According to r²SCAN+rVV10 on rescaled rev-vdW-DF2 geometries, one S atom replacing one Si atom 0.6 Å under the Si-terminated (111) face of TiSi2 in the C54 structure (axis convention a < b < c) (remark: the same calculation in rev-vdW-DF2 missed its lab check on pure metals; the clean surface is partly reconstructed) has an E_f(S_Si) referenced to H2S(g) − H2(g) and solid Si of -1.22 eV and a ΔE_seg (this site minus the equivalent site at 4.4 Å depth) of -1.30 eV.
At the HSE06 level, an O vacancy in an W(110)–a-Al2O3–W(110) sandwich containing 6.2 surplus O atoms per nm² (3-fold Al-coordinated site in a-Al2O3, 7.9 Å from the electrode's outermost plane at interface 2, 8.8×10¹³ cm⁻²) (remark: one site in one model; includes a wider rearrangement of the stack; a lone defect's would differ; not checked against measurements) shows a defect formation energy at the electrode Fermi level, referenced to O2 molecules of 5.57 eV, an energy cost of moving oxygen from this site to an interstitial site deep in the electrode (negative when favourable) of 6.33 eV and an O transfer energy from this site to the nearer interface (negative = favourable) of 1.68 eV.
According to r2SCAN, an O atom (bonded to 2 In and 1 Ga; 3.29 Å from the defect) at interstitial H (charge -1; as a hydroxyl; nearest metals Ga at 2.3 Å, In at 2.4 Å, In at 2.4 Å, Zn at 2.5 Å and Ga at 2.5 Å) in a-In–Ga–Zn–O with cation ratio In:Ga:Zn = 2:2:1 (remark: such values missed their lab check; a learned potential made the glass; it may ionize in a larger cell; metals trap two of the electrons, and in HSE06 such forms are almost never as stable as charge +1) has an electric quadrupole coupling constant C_Q of the O-17 nucleus of 5.98 MHz and an EFG asymmetry parameter η of 0.16.
At the ωB97M-V/SMD//B3LYP-D4 with no outer waters and a literature proton hydration energy level, [Cr(C2H3N3)(H2O)5]3+ = [Cr(C2H3N3)(OH)(H2O)4]2+ + H+ (aqueous) (ligand, in any protonation state: 1,2,4-triazole) (remark: this method missed its lab check; the method's mean absolute error on like measurements is 4.1 log units) shows an acid dissociation constant (pKa) at 25 °C of -4.9 and a standard reaction Gibbs energy at 25 °C of -27.8 kJ/mol.
At the transition-state theory on r²SCAN+rVV10 level, MoCl5 adsorbed on a full inhibitor layer of butyltrihydroxysilane (bound by Si(nBu)(OH)3 → SiC4H11O3* + ½ H2; 5.6 per nm²), less one molecule per cell, on bare TiN(100) (1.78 nm² cell, gas at 10 Pa) (remark: not checked against measurements; the adsorbed precursor is ionized, so this holds only at about one per cell; with estimated vibrations) shows a base-10 logarithm of the equilibrium fractional coverage of the intact adsorbate at 400 °C, without reactions of -2.1.
According to r²SCAN + a Boltzmann size-effect model, AlB2-type TaB2 ((11-20) single crystal, in-plane transport perpendicular to [0001], fully diffuse surface scattering (p = 0)) (remark: not checked against measurements; its bulk resistivity comes from a calculation that missed its lab check) has a line resistivity at 295 K (5 nm CD, aspect ratio 1) of 24.1 μΩ·cm, a line resistivity at 295 K (10 nm CD, aspect ratio 1) of 17.7 μΩ·cm and a line resistivity at 295 K (20 nm CD, aspect ratio 1) of 14.5 μΩ·cm.
According to r2SCAN, the bcc-W(110)/RuAl(110) (CsCl structure) heterointerface (written bottom/top, 11:6 surface unit cells matched, mismatch strain up to 0.9%, each crystal twisted by 9° from the previous one (close-packed rows)) (remark: this method missed its lab check; an idealized interface; it has moments that may be an artifact) has a work of adhesion between the lower W and the upper RuAl of 4.83 J/m2.
According to r2SCAN, a Ga atom (neighbours O at 1.83, 1.85, 1.86 and 1.86 Å; nearest metal Zn at 2.77 Å; 2.6 Å from the defect) at interstitial H (charge 0; as H on metal; nearest metals Zn at 1.7 Å, Ga at 2.1 Å, Ga at 2.6 Å, Ga at 2.7 Å and Ga at 3.1 Å) in amorphous In-Ga-Zn oxide (In:Ga:Zn = 1:4:1) (remark: a learned potential made the glass; this form is never the stable one in HSE06) has a s-projected atomic spin population (PAW sphere) of -0.001 electrons, a p-electron spin moment of the atom within its PAW sphere of -0.002 electrons and a n_d↑ − n_d↓ in the atom's PAW sphere of 0.000 electrons.